Computed values

According to r²SCAN, ScPdAu6 [C2/m] has a formation energy from the elements of -0.38 eV atom⁻¹.
At the r²SCAN+U level, K3MnO3 [P21/c] shows a n(K 3p) per atom summed over filled states of 5.9, a K 3p-band center vs. VBM (occupied states) of -13.44 eV, a n(Mn 3d) per atom summed over filled states of 5.0, a Mn 3d-band center vs. VBM (occupied states) of -3.08 eV, a n(O 2p) per atom summed over filled states of 5.2 and an O 2p-band center vs. VBM (occupied states) of -2.15 eV.
According to r²SCAN+rVV10, RbTlS [P3m1] has a me* in the ab plane of 0.31 m0 and an electron m* (∥ c) of 0.33 m0.
According to r²SCAN, La2CoNiGe4 [Amm2] has a dNN(Co–Ge) of 2.34 angstrom, a dNN(Ni–Ge) of 2.35 angstrom and a dNN(La–Ge) of 3.19 angstrom.
At the r²SCAN+rVV10 level, BaPdS2 [Cmcm] shows an electron m* (∥ c) of 0.38 m0, an electron effective mass along a of 0.75 m0 and an effective electron mass in the b direction of 0.88 m0.
At the r²SCAN level, Ti3NiRu2 [P4/mmm] shows a dNN(Ti–Ni) of 2.61 angstrom and a dNN(Ti–Ru) of 2.64 angstrom.
At the r²SCAN+rVV10 level, C7H8Cl2O4 [C2] shows a n(C 2p) per atom summed over filled states of 2.5, a C 2p-band center vs. VBM (occupied states) of -4.96 eV, a n(H 1s) per atom summed over filled states of 0.7, a H 1s-band center vs. VBM (occupied states) of -4.71 eV, a n(O 2p) per atom summed over filled states of 4.5 and an O 2p-band center vs. VBM (occupied states) of -3.71 eV.
According to r²SCAN+rVV10, AgBiSbS4 [Imma] has an Ag 4d partial density of states at the Fermi level per eV per Ag atom of 0.17, a Bi 6s partial density of states at the Fermi level per eV per Bi atom of 0.014, a Bi 6p partial density of states at the Fermi level per eV per Bi atom of 0.032, a Sb 5s partial density of states at the Fermi level per eV per Sb atom of 0.59, a Sb 5p partial density of states at the Fermi level per eV per Sb atom of 0.023 and a S 3p partial density of states at the Fermi level per eV per S atom of 0.48.
At the r²SCAN level, Y6BS5 [C2/m] shows an elastic stiffness constant C44 of 77.1 GPa, an elastic stiffness constant C55 of 78.2 GPa, an elastic stiffness constant C66 of 62.5 GPa, an elastic stiffness constant C15 of -20.6 GPa, an elastic stiffness constant C25 of 21.3 GPa and an elastic stiffness constant C35 of 0.5 GPa.
At the r²SCAN level, Hf4AlSi [I422] shows a DOS at the Fermi level (SOC included) of 0.62 per eV per atom and a cohesive energy Ec including the spin-orbit interaction of 5.95 eV atom⁻¹.
According to r²SCAN, ordered YCu2Ge1.5Si0.5 [P-4m2] has a position of the reflectivity dip of 660 nm and a reflectance at the dip of 50 %.
At the r²SCAN+rVV10 level, NbW3Te6Se2 [Pmm2] shows a formation energy from the elements of -0.30 eV atom⁻¹.
At the r²SCAN level, Ru2AlSi [P4/mmm] shows a real permittivity ε′ at 633 nm of 4.6 and a dielectric loss factor ε″ at 633 nm wavelength of 3.9.
According to r²SCAN+rVV10, 3R-Ta2CS2 [R-3m] has a B0 of 74 GPa.
According to r²SCAN, CrMn2Rh [P4/mmm] has a real permittivity ε′ at 633 nm of 3.0 and a dielectric loss factor ε″ at 633 nm wavelength of 17.
According to r²SCAN+rVV10, C4H10I3NZr [P-1] has a B/G of 1.49, a longitudinal wave speed cL of 2.22 km s⁻¹, a S-wave velocity VS of 1.32 km s⁻¹, an average sound velocity of 1.46 km s⁻¹, a Debye temperature θD of 178 K and a κL,min of 0.45 W m⁻¹ K⁻¹.
According to r²SCAN, KFe2S3 [Cmcm] has an elastic stiffness constant C44 of 5.7 GPa, an elastic stiffness constant C55 of 11.7 GPa and an elastic stiffness constant C66 of 10.3 GPa.
At the r²SCAN+U level, Ba4FeRh2O9 [P321] shows a band gap pressure coefficient of 1.7 meV/GPa, a calculated dE_g/d ln V of -0.19 eV, a calculated aV (lowest direct gap) of -0.17 eV, a relative change in magnetic moment per unit volumetric strain, (dM/M)/(dV/V) of 0.02 and a bulk modulus of 111 GPa.
According to r²SCAN+rVV10, CsC4O3SF9 [P21] has an in-plane electron mass of 2.9 m0, an electron density-of-states effective mass of 3.8 m0, a conduction band effective density of states Nc at 300 K of 1.9e+20 cm^-3, a gap to the next-higher conduction band of 0.00 eV, a mh of 7.9 m0 and an in-plane hole effective mass of 5.3 m0.
At the HSE level, KAuC2 [P4/mmm] shows a calculated Eg (direct) of 2.95 eV, a calculated E_gap with SO coupling of 2.55 eV and a calculated direct gap Eg,dir with spin-orbit coupling included of 2.81 eV.
According to r²SCAN+U, AgV2(PO4)3 [R-3c] has an elastic stiffness constant C11 of 235 GPa, an elastic stiffness constant C12 of 106 GPa, an elastic stiffness constant C13 of 104 GPa, an elastic stiffness constant C33 of 215 GPa, an elastic stiffness constant C44 of 34.0 GPa and an elastic stiffness constant C14 of -3.2 GPa.
At the r²SCAN+rVV10 level, C6H14N4O8S2 [Cc] shows a hull distance of 116 meV atom⁻¹, an atomization energy per atom of 4.39 eV atom⁻¹ and a ρ_calc of 1.93 g cm⁻³.
At the r²SCAN level, La2Ni3P4 [P-4m2] shows an ε″ (interband, 0.5 eV) of 36, an ε″ (interband, 0.75 eV) of 24, an ε″ (interband, 1 eV) of 17, an ε″ (interband, 1.25 eV) of 16, an ε″ (interband, 1.5 eV) of 15 and an ε″ (interband, 2 eV) of 15.
At the r²SCAN level, C9H12N2O6 [P1] shows a r²SCAN energy gap without spin-orbit interaction of 3.34 eV.